First-principles data

hexafluoroacetylacetone (enol) adsorbed on hydroxylated hexagonal La2O3(0001), with 10.0 OH per nm² (not dissociated, surface concentration 0.83E14 cm-2) was studied in r²SCAN+rVV10 (remark: one of several forms of this termination; the surface is metastable, as it has a lower form; a bond of the surface opens), where its shortest bond length between an O atom of the adsorbate and an La atom of the surface equals 2.83 Å, its shortest bond length between an C atom of the adsorbate and an O atom of the surface equals 1.38 Å and its shortest hydrogen bond donated by surface O-H groups, H···O distance equals 1.79 Å.